DFT results

We ran PET-OMat-S+D3(BJ) (machine-learned potential) on C₅GeSi₄ (No. 160) and found that its energy of formation is -0.2 eV per atom.
When Au₂GeMnSe₄ (No. 121) is calculated with SCAN (remark: doubtful: it includes the strain energy of another functional's geometry), the energy of formation is -0.2 eV per atom.
We ran DFT-LDA on KLaO₆Ti₂ (No. 12) (remark: doubtful: it includes the strain energy of another functional's geometry) and found that its energy of formation is -3.3 eV per atom.
We ran SG4 on BeMg3S2Se2 (R3m) (remark: doubtful: it includes the strain energy of another functional's geometry) and found that its energy of formation is -1.1 eV per atom.